compound	symmetry	case	method	remark	result
hydroxylated MgO(111), with 13.1 bridging OH per nm²	-	etch step *Mg + *OH + HCl(g) → *Mg-Cl + H2O(g) (HCl turning OH into H2O), 0.91 nm² cell	HSE06-D3(BJ)//r2SCAN+rVV10	not checked against measurements; a barrierless path may exist; a higher saddle may lie on the way; the saddle covers only a later part of the step; the saddle may be that of another motion	ΔE‡ relative to the initial state of the path 0.85 eV; transition-state energy minus the sum of the isolated reactant energies -0.34 eV; overall activation barrier including desorption (largest uphill energy difference from any state to a later one) 0.85 eV
amorphous In-Ga-Zn-O (In:Ga:Zn = 5:1:3)	-	O atom (bonded to 3 In and 1 Zn at 1.96 to 2.41 Å), non-defective cell, melt-quench realization 4	DFT-r2SCAN	such values missed their lab check; a learned potential made the glass	C_Q(¹⁷O) 2.96 MHz; asymmetry parameter of the nuclear quadrupole interaction 0.81
reaction AlCpI* → Al(Cp)* + I* on Al/Co-terminated CoAl(110)	-	-	optB88-vdW//rev-vdW-DF2	this method puts whole depositions too far uphill	energy change of the surface reaction, each species adsorbed on its own -0.41 eV
amorphous In-Ga-Zn-O (In:Ga:Zn = 1:3:6)	-	O atom (bonded to 1 Ga and 2 Zn; to 1 Ga and 3 Zn without the defect; 2.38 Å from the defect) at an O vacancy (charge 0; the missing O was bonded to 2 Ga and 2 Zn; nearest metals Ga at 1.4 Å, Ga at 1.6 Å, Zn at 2.1 Å, Zn at 2.5 Å and Zn at 3.3 Å)	DFT-r2SCAN	not checked against measurements; a learned potential made the glass; with the core hole its sign may differ	initial-state O 1s core-level binding energy shift relative to the O average in the defect-free film -0.50 eV; change in the atom's initial-state O 1s binding energy on introducing the defect -0.01 eV
InGaZnO4 (IGZO)	P2/m	F_i, Ga and Zn ordered in rows, charge +2, spin 3/2, about Cs symmetry, nucleus: In with 6 O at 2.14 to 2.25 Å, 6.61 Å from the atom with the most spin, mean of 2 alike	DFT-HSE06	the isotropic part lacks core polarization	isotropic part of the ¹¹⁵In hyperfine interaction -4.24 MHz; ¹¹⁵In anisotropic HF coupling A_aniso (A∥ = A_iso + 2A_aniso) 0.07 MHz
ZrO2 (zirconia)	Pca2_1	Ti_i	DFT-HSE06	a lower state may be missing; a further charge may be stable; this method missed its lab check	most positive thermodynamically stable charge state 4 e; lowest thermodynamically stable charge state 0.00 e
amorphous In-Ga-Zn-O (In:Ga:Zn = 2:1:3)	-	O atom (bonded to 2 In and 1 Zn; 2.83 Å from the defect) at an O vacancy holding one H (charge +1; as H on metal; the missing O was bonded to 2 In and 1 Zn; nearest metals Zn at 1.8 Å, In at 2.0 Å, In at 2.3 Å, In at 3.3 Å and Zn at 3.5 Å)	DFT-r2SCAN	not checked against measurements; a learned potential made the glass; without the cell's charged background, about 0.2 eV higher per unit of positive charge; with the core hole its sign may differ	initial-state O 1s core-level binding energy shift relative to the O average in the defect-free film -0.21 eV; change in the atom's initial-state O 1s binding energy on introducing the defect 0.13 eV
fcc aluminum	-	Ru_Al	RPBE	the same calculation in PBEsol missed its lab check	diagonal component of the isotropic elastic dipole tensor, P11 = P22 = P33 (positive for lattice expansion) -4.9 eV
the gas-phase reaction Rh(acac)3 + HF → RhF(acac)2 + Hacac	-	acac: acetylacetonato	r2SCAN-D4//PBE0-D3(BJ)	not checked against measurements	ΔrH(298 K) 153.7 kJ/mol
bare W(110)	-	tetrakis(dimethylamido)hafnium adsorbed on a full inhibitor layer of methanesulfonic acid (bound by MeSO3H → CH3SO3* + ½ H2; 6.1 per nm²), 1.48 nm² cell	rev-vdW-DF2//r2SCAN+rVV10	not checked against measurements	molecular adsorption energy (negative if bound) -0.65 eV
Cu8BaP4	I4/m	r2SCAN-relaxed structure	DFT-r2SCAN	-	mean Fermi velocity vF 4.99 ×10⁵ m/s
a single Au adatom on bare β-Si3N4(0001)	-	-	rev-vdW-DF2	the same calculation in r2SCAN+rVV10 missed its lab check on metal adatoms; the surface is metastable, as it has a lower form	Ead, free-atom reference (negative for exothermic adsorption) -2.476 eV
TiC	Fm-3m	Pt on Ti's site	DFT-r2SCAN	-	Pt Bader charge 0.46 e; local magnetic moment on Pt 0.0 Bohr magnetons; defect relaxation volume 0.9 Å3; nearest Pt–C separation 2.19 Å
gaseous MoCp(NH2)2⁻	-	triplet, anion of: diamido(cyclopentadienyl)molybdenum	r2SCAN-D4//ωB97X-D3(BJ)	the singlet is spin-contaminated, so the true gap may differ much; a ground state's spin is unsure	Eel(S = 0) − Eel(S = 1) 0.05 eV
zirconium at the coincidence interface joining Cu(111) to bcc Ta(110)	-	one solute atom per 0.78 nm², with Ta strained 3.1% and -2.7% to fit a 14:10 surface-cell match at 10.2° rotation	DFT-PBEsol	not checked against measurements; an idealized interface, with no sites tried inside the Ta	min E_seg vs. substitutional solute in bulk Cu (E_seg < 0: segregation favored) -0.43 eV
cyclo[CH(CH3)CH2CH2CH2CH2] adsorbed on Si-terminated ZrSi2(021) (axes c < a < b)	-	-	detailed balance with unit sticking on rev-vdW-DF2	this method missed its lab check on binding energies	log10 of the thermal desorption rate constant k_des in s⁻¹ at 200 °C 11.5; log10 of the thermal desorption rate constant k_des in s⁻¹ at 300 °C 12.3; log10 of the thermal desorption rate constant k_des in s⁻¹ at 400 °C 12.9